Calculated properties

compound, symmetry, case, theory, remark, result
Mg3Cd2HgTe6, P3m1, -, PET-MAD-S 1.6 (machine-learned potential), -, B_0 37 GPa
LuAl₂N₃, Imm2, -, PBEsol, without LO-TO splitting, highest-frequency Γ mode without LO–TO splitting 680 cm-1
BaTeF₆, Fm-3m, -, PBEsol, -, B_0 42 GPa
scandium niobate, P2/c, constrained to the AlNbO₄ lattice, HSE06+BSE, -, electron–hole binding energy of the lowest direct excitonic state 0.566 eV; n(589 nm) with excitonic effects 2.322
Fe₆ZnGe, P4/mmm, "(001) biaxial strain, ε_∥ = +1.6%, ε_⊥ = 0", r2SCAN, -, average DOS within approximately ±0.2 eV of the Fermi level 0.475 states/eV per atom; spin polarisation near the Fermi level -31.62 %; max. atomic spin moment m_s 2.727 Bohr magnetons; strain energy per atom 6.773 meV per atom; ⟨σ_∥⟩ (tension positive) 5.126 GPa
LiVS₃, P1, -, r2SCAN, -, calculated E_g 1.1 eV
Y3Tl3S3TeSe2, Cm, -, MACE-MPA-0 (machine-learned potential), -, B_0 31 GPa
Cu3C, P6322, -, SG4, -, average DOS within approximately ±0.2 eV of the Fermi level 0.655 states/eV per atom; VRH shear modulus G 20.09 GPa; E_Hill 57.68 GPa; elastic constant C11 192.0 GPa; elastic constant C12 157.3 GPa; elastic constant C13 125.7 GPa
ordered In₀.₂₅Ga₀.₇₅As, Amm2, -, r2SCAN, -, ΔH_f -0.4 eV per atom
Ga₃AlN₃P, P3m1, -, r2SCAN, -, calculated E_g 0.0 eV
Rh₂CuGa, Fm-3m, -, RPA@r2SCAN, -, ΔH_f -0.4 eV per atom
Bi₃FeO, Pm-3m, constrained to the Bi₃GaO lattice, r2SCAN, -, mean NN distance 2.689 Å; average nearest-neighbor distance at the 12-coordinate Fe site 3.511 Å
ScGaAl₂N₄, Cmmm, -0.75% uniaxial deformation along [100], r2SCAN, -, strain energy per atom 0.684 meV per atom; longitudinal stress in uniaxial tension (+) or compression (−) -3.135 GPa
VRuPtPd, Pmmm, constrained to the TaRuPtPd lattice, TM, -, average DOS within approximately ±0.2 eV of the Fermi level 1.041 states/eV per atom; average Fermi velocity 2.768 10⁵ m/s
InAl₆N₇, R3m, -0.5% uniaxial deformation along [0001], r2SCAN, -, lowest zone-center optical phonon frequency (negative if imaginary) 68.81 cm-1; mean electronic dielectric constant ε_∞ 4.642; polarization-averaged long-wavelength refractive index 2.155
HfS2, R-3m, +1% uniaxial strain along [0001], rev-vdW-DF2, -, strain energy per atom 0.124 meV per atom; longitudinal stress in uniaxial tension (+) or compression (−) 0.310 GPa